Computed values

1T-ZrSe2 (P-3m1), H_i defect by HSE06 hybrid DFT (remark: further charges may be stable) -> transition level above valence band (+1/-1) 0.86 eV, transition level below conduction band (+1/-1) 0.11 eV
ZnTe (F-43m), Te on Zn's site by r2SCAN+rVV10 with HSE06 band edges -> transition level above valence band (+2/+1) 0.11 eV, transition level below conduction band (+2/+1) 2.21 eV, transition level above valence band (+1/0) 0.66 eV, transition level below conduction band (+1/0) 1.66 eV, transition level above valence band (0/-1) 1.22 eV, transition level below conduction band (0/-1) 1.10 eV
PdGeS3 (C2/m), H_i defect by HSE06 hybrid DFT -> transition level above valence band (+1/-1) 1.94 eV, transition level below conduction band (+1/-1) 0.28 eV
monoclinic HfO2 (P21/c), Pb on Hf's site by DD-RSH-CAM -> transition level above valence band (0/-2) 3.75 eV, transition level below conduction band (0/-2) 3.12 eV
Ga2SiS (I-42d), B_Si defect by r2SCAN with HSE06 band edges -> transition level above valence band (0/-1) 0.04 eV, transition level below conduction band (0/-1) 2.07 eV
HgGa4P4Se (R3m), Ni on Ga's site, site 3a at 0 0 0.59 by HSE06 hybrid DFT -> transition level above valence band (0/-1) 0.02 eV, transition level below conduction band (0/-1) 1.62 eV, transition level above valence band (-1/-2) 1.19 eV, transition level below conduction band (-1/-2) 0.44 eV
perovskite BaZrS3 (Pnma), Ba on Zr's site by HSE06 hybrid DFT (remark: further charges may be stable) -> transition level above valence band (0/-2) 1.38 eV, transition level below conduction band (0/-2) 0.42 eV
alpha-Si3N4, V_N defect, Wyck. 2a, frac. coords. 0 0 0.29 by DD-RSH-CAM -> transition level above valence band (+1/0) 3.31 eV, transition level below conduction band (+1/0) 3.98 eV, transition level above valence band (0/-1) 3.91 eV, transition level below conduction band (0/-1) 3.39 eV, transition level above valence band (-1/-2) 5.74 eV, transition level below conduction band (-1/-2) 1.55 eV